{"formula": "intermetallic LaYRhGa", "sg": "#38", "xc": "r²SCAN", "volume-normalized absorption cross section of a small nanosphere in water (400–700 nm) [μm²/μm³]": 18, "volume-normalized absorption cross section of a small nanosphere in water (700–1350 nm) [μm²/μm³]": 5.5}
{"formula": "Ba2SnAs2", "sg": "P4/mbm", "xc": "r²SCAN+rVV10", "volume-normalized absorption cross section of a small nanosphere in water (400–700 nm) [μm²/μm³]": 13, "volume-normalized absorption cross section of a small nanosphere in water (700–1350 nm) [μm²/μm³]": 10}